Calculated properties

At the level of a mean-field microkinetic model on optB88-vdW//rev-vdW-DF2 (worse than guessing on published processes), thermal ALD of Pt on Pt(111) from Pt(CH2CHCH2)2, then N2O (doses: 10 Pa for 2 s then 100 Pa for 10 s, with 5 s purges) (remark: this model missed its lab check; the precursor already loosens a ligand as it lands; the model has no sink for the precursor's carbon, so any that stays limits growth; self-limited growth, with solid C favoured; growth that counts as self-limited may still rise with the dose) shows a net Pt growth per cycle (300 °C) of 18 atoms/nm².